According to DD-r2SCAN, a missing cadmium atom (v_Cd) in cadmium telluride (CdTe) (net magnetization 1 μB (q = -1), 0 μB (q = -2)) (remark: one charge is never the lowest (negative U); from an extrapolated curve; such values missed their lab check) has a structural relaxation energy of the q = -1 state from the atomic positions of the q = -2 state of 0.19 eV and a Huang–Rhys factor on the q = -1 potential energy surface, starting from the q = -2 structure of 28.
According to r2SCAN-D4/SMD//B3LYP-D4, the aqueous cleavage of the In-Sb bond of In(OH)2(H2O)-SbH2 (a cluster model of InSb) by HCl (3 further explicit waters, etchant at 1 mol/L, its parts already together, a path on which the metal first binds the new group) (remark: this method missed its lab check; includes the metal's uptake of water; the metal may hold too few waters) has a ΔG(IM2) relative to isolated reactants (bond unbroken, new metal-bound group other than H₂O, T = 25 °C) of 1.6 kJ mol⁻¹.
At the LAK with a full core hole on r2SCAN geometries level, an O atom (neighbours Ga at 1.87 Å (which has 5 O), Ga at 1.92 Å (5 O), In at 2.10 Å (5 O)) in amorphous multicomponent oxide with In, Ga and Zn cations in a mole ratio of 1:4:1 (quenched structure 8, no defects, broadening of 1 eV, energy axis shifted so the ZnO peak matches experiment) (remark: not checked against measurements; a learned potential made the glass) shows an O K-edge absorption intensity at the top of peak 1 of 2 (as a cross section) of 1.11 Mb and an oxygen K-edge photoabsorption cross section at peak 2 of 2 of 0.95 Mb.
According to HSE06, Ge on Si's site next to O on C's site in 4H-SiC (space group P63mc) (in its lowest form at each charge) (remark: its two charges lie on unlike sites or axes; not checked against measurements) has an ε(+2/+1) − E_VBM at ΔV/V = -1.5% (hydrostatic) of 1.849 eV, an ε(+2/+1) − E_VBM at ΔV/V = +1.5% (hydrostatic) of 1.763 eV, a (+2/+1) charge transition level above the VBM at -2% biaxial strain in the (001) plane of 1.900 eV, a (+2/+1) charge transition level above the VBM at +2% biaxial strain in the (001) plane of 1.507 eV, a thermodynamic transition level (+2/+1) relative to the valence band maximum, uniaxial stress along [100] giving -1% strain, energetically preferred orientation of 1.716 eV and a thermodynamic transition level (+2/+1) relative to the valence band maximum, uniaxial stress along [100] giving +1% strain, energetically preferred orientation of 1.695 eV.
According to harmonic transition-state theory on RPBE//rev-vdW-DF2, *SiF3I → *SiF2I + *F on Mo5Si3(110) (Si-terminated) (remark: the saddle is mainly another motion than the bond's breaking) has a log10 k_b (s⁻¹ per site, unit coverages) at 300 °C of -1.4 and a base-10 logarithm of the reactive sticking coefficient at 300 °C of -17.9.
According to r²SCAN, chlorine grain-boundary diffusion along the CSL Σ5 (310)[001] symmetric tilt boundary in face-centred cubic rhodium (remark: this method missed its lab check; may depend on the cell's width) has an activation energy for diffusion along [001] (including any defect formation energy) of 1.33 eV, an activation energy difference relative to bulk diffusion, along the easiest direction of -1.40 eV and a Q_gb,min − Q_bulk + E_seg of -3.00 eV.
At the r²SCAN level, Co on Ga's site in CuAu-ordered GaAlAs2 (space group P-4m2) (an ordered alloy) shows a no. of unpaired electrons for defect charge -1 of 3 and a Co site-projected magnetic moment inside the PAW augmentation sphere, defect charge -1 of 2.24 Bohr magnetons.
According to LAK on r2SCAN geometries, a Ga atom (bonded to 4 O; 1.88 Å from the defect) at an O vacancy (charge +2; the missing O was bonded to 1 In and 2 Ga; nearest metals Ga at 1.9 Å, In at 2.2 Å, Ga at 2.3 Å, Ga at 3.2 Å and Ga at 3.3 Å) in amorphous In-Ga oxide (In:Ga = 1:5) (remark: such values missed their lab check; a learned potential made the glass) has a ⁷¹Ga quadrupolar coupling constant C_Q of 32.6 MHz.
At the LAK ΔSCF on r2SCAN geometries level, a metal with a share of the trapped electrons at an O vacancy (charge 0) in amorphous InGaZnO4 of low density (5.53 g/cm³) (remark: not checked against measurements; a learned potential made the glass; some sites may ionize in a larger cell; some sites include a lasting rearrangement of the glass) shows an average Ga 2p binding energy shift for 23 sites occupied by Ga, with respect to the Ga average in the defect-free film of -0.52 eV, a Ga 2p BE shift vs. the defect-free film's Ga mean (lowest of 23 Ga sites) of -1.27 eV, a Ga 2p core-level binding energy shift relative to the Ga average in the defect-free film (maximum over 23 sites where the atom is Ga) of 0.31 eV, a 1σ width of the Ga 2p core-level shift (CLS) distribution for the 23 sites where that species is Ga of 0.34 eV, an average In 3d binding energy shift for 26 sites occupied by In, with respect to the In average in the defect-free film of -0.30 eV and an In 3d BE shift vs. the defect-free film's In mean (lowest of 26 In sites) of -1.30 eV.
At the r2SCAN+rVV10 level, the reaction O-SiH2I* + N2O → O-SiHI(OH)* + N2 (oxidant's insertion; following O-H* + SiH2I2 → O-SiH2I* + HI; the grafted Si is bonded to one O of the surface) on α-cristobalite SiO2(101) with 4.9 single silanols per nm² (1.63 nm² cell) (remark: not checked against measurements) shows an energy change on reactant adsorption (adsorbed minus separated) of -0.32 eV, an E_rxn (non-interacting reactants to non-interacting products) of -4.13 eV, a reaction energy ΔE at the best site sampled, with reactants and products at infinite separation of -4.24 eV, a relative energy of the adsorbed product state before desorption (separated reactants = 0) of -4.27 eV and a volatile by-product desorption energy of 0.14 eV.
At the r2SCAN with a full core hole level, an O atom (neighbours Zn at 1.93 Å (which has 3 O), Zn at 2.01 Å (4 O), In at 2.18 Å (6 O), In at 2.20 Å (5 O); 2.59 Å from the defect) at an O vacancy (charge +2; the missing O was bonded to 3 In and 1 Zn; nearest metals In at 2.2 Å, Zn at 2.2 Å, In at 2.5 Å, In at 2.5 Å and Zn at 3.2 Å) in amorphous In-Zn oxide (In:Zn = 1:2) (1 eV broadening, energy scale calibrated to ZnO's measured peak) (remark: not checked against measurements; a learned potential made the glass; includes a lasting rearrangement of the glass) shows an O K-edge absorption intensity at the top of peak 1 of 2 (as a cross section) of 0.93 Mb and an oxygen K-edge photoabsorption cross section at peak 2 of 2 of 0.88 Mb.
At the rev-vdW-DF2 level, the conversion of adsorbed HCOOH to adsorbed CHOH plus adsorbed oxygen on Ru(10-15) covered beforehand by 2.2 TMM per nm² (1.35 nm² cell, tmm: trimethylenemethane) (remark: this method missed its lab check on clean surfaces' barriers; the layer has a lower arrangement that the search missed; counts from the reactant's rearranged layer; the search may have missed a lower arrangement of the layer) shows a difference in gas-referenced transition-state energy between the covered and clean surfaces (covered − clean) of 0.06 eV.
According to RPBE ΔSCF on r2SCAN+rVV10 geometries, a C atom (in C4H10AlO; bonded to 3 H and C; one of 2 alike) of the adsorbed product of the step AlMe2(OiPr) → AlMe(OiPr)* + Me* on bare Al(111) (coverage 0.91 per nm²) (remark: not checked against measurements; the product may have lower forms; the hole is probably overscreened in this small cell) has a core-level C 1s binding-energy shift (relative to C bonded to 3 H and C in gaseous AlMe2(OiPr), after adding the adsorbate-free surface's work function) of -0.80 eV.
According to r2SCAN-D4/SMD//B3LYP-D4, aqueous-phase rupture of the Sn–O linkage by HF in a tin-oxo photoresist modeled as the cluster Sn(CH3)2(OH)-OSn(OH)2CH3 (explicit solvation by 3 further H2O, 1 mol dm⁻³ etchant, mechanism in which the metal first coordinates the new ligand) (remark: this method missed its lab check; no saddle was found, so a constrained structure stands in for it; includes the metal's uptake of water; the metal may hold too few waters; forms with a further bridge, which can be much lower, were left out) has a Gibbs energy of the third transition state relative to the separated reactants (Sn-O forms and Sn-O breaks, 25 °C) of -10.7 kJ/mol.
At the r²SCAN level, the hydrogen-fluorine pair (H_i–F_O) in cubic scandia (space group Ia-3) (charge 0, C1 symmetry, atom: the defect's F, with 4 Sc and 1 O as neighbours) shows an on-site force constant along the stiffest axis (all other atoms fixed) of 10.2 eV/Å², a self-force constant along the middle principal axis with the rest of the lattice frozen of 6.20 eV/Å² and an on-site force constant along the softest direction (all other atoms fixed) of 3.31 eV/Å².
At the RPBE//rev-vdW-DF2 level, the reaction SiH3CH3* → SiH2CH3* + H* on Si-terminated tetragonal WSi2(112) precovered with 16.9 F per nm² (1.24 nm² cell) (remark: the surface itself rearranges; the layer rearranges into a lower form than its reference; the layer has a lower arrangement that the search missed; counts from the reactant's rearranged layer; the top may be too high, as its layer is in a higher form than the reactant's; may include a further rebuilding of the surface; the reactant is unbound in this method, so this means little) shows a reaction barrier measured from the adsorbed reactant of 2.37 eV.
According to r²SCAN, an O atom (bonded to 3 In at 2.02 to 2.11 Å) in amorphous multicomponent oxide with In, Ga and Zn cations in a mole ratio of 10:1:1 (melt-quench model no. 5, without defects) (remark: such values missed their lab check; a learned potential made the glass) has a ¹⁷O quadrupole coupling constant (C_Q) of 5.03 MHz and a quadrupolar asymmetry parameter η_Q of 0.09.
According to PBEsol on rescaled r2SCAN geometries, a single He atom inserted into amorphous Ru50Ta50 (single cell, lowest-energy site, Ta neighbors at 1.98, 2.13 and 2.56 Å, no ZPE) (remark: not checked against measurements; a learned potential made the glass) has a dissolution energy at the most stable site per atom, from He gas of 2.31 eV.
At the PBEsol ΔSCF on r2SCAN+rVV10 geometries level, a C atom (bonded to 2 C and O) of intact adsorbed hexafluoroacetylacetone (enol) on bare monoclinic-phase HfO2 (001) substrate (surface coverage 0.95 nm⁻²) (remark: not checked against measurements; the surface is metastable, as it has a lower form; at best metastable, as a reacted form is lower; a bond of the surface opens) shows a C 1s ΔBE (ref. C in gas-phase hfacH, bonded to O and 2 C, bonds to non-H atoms 1.23, 1.43 and 1.54 Å) of -1.85 eV.
According to HSE06, the hydrogen-germanium pair (H_i–Ge_C) in carbon (C) (space group Fd-3m) (spin magnetic moments of 1 and 0 μB in charge states 0 and -1, respectively, metastable in charge state 0) (remark: the pair isn't bound at some charges; such values missed their lab check) has an emission bandwidth at 0 K for electron capture by a center of charge 0 of 0.27 eV and an emission bandwidth at 0 K for hole capture by a center of charge -1 of 0.24 eV.
According to PBEsol, polar orthorhombic (Pca21) ZrO2 with Tb on 12.5% of the cation sites and compensating vacancies on 3.12% of the O sites (stress-free, one quasi-random Zr28Tb4O62 cell) (remark: not checked against measurements; a more distorted form of the stress-free polar phase is lower) has an arithmetic mean of the Voigt and Reuss bulk moduli of 201 GPa and a G_VRH of 85 GPa.
At the LAK on r2SCAN geometries level, an In atom (bonded to 5 O; 2.91 Å from the defect) at an O vacancy holding one H (charge +1; as H on metal; the missing O was bonded to 2 In and 2 Ga; nearest metals Ga at 2.1 Å, In at 2.2 Å, Ga at 2.4 Å, In at 2.9 Å and In at 3.4 Å) in a-In-Ga-O (cation ratio In:Ga = 1:1) (remark: such values missed their lab check, which had only other elements; a learned potential made the glass; the structure isn't a minimum in HSE06; the sign means little, as η is near 1) shows a ¹¹⁵In quadrupolar coupling constant C_Q of -213 MHz.
At the r2SCAN+rVV10 on r2SCAN geometries level, the recoil ejection of H from the surface of silicon (100)-(2×1) whose dimers each carry one NH2 and one hydrogen, with all NH2 on one side of the row (H recoil perpendicular to and away from the surface, site 0.89 Å below the outermost atom, 1 H–Si surface bond, cell area 1.18 nm², 0 K) (remark: the same calculation in r2SCAN missed its lab check on differences between elements' cohesive energies) shows an energy to remove a neutral H atom to infinity without relaxation of 3.50 eV.
According to r²SCAN, a lithium-for-aluminum substitution (Li_Al) in rhombohedral LAO has a no. of unpaired electrons for defect charge 0 of 0.0, a no. of unpaired electrons for defect charge -1 of 1 and a no. of unpaired electrons for defect charge -2 of 0.0.